PtNi$_2$B(010) slab (Cmcm, #63), 8.3 Å thin film by DFT-r2SCAN → surface energy 2.0 J m⁻²
KMnSbI$_6$(11$\bar{2}$0) slab (P312, #149), 3.8 Å thin film by DFT-PBEsol (remark: doubtful: a label or description may not fit the structure that was computed) → surface energy 0.1 J m⁻²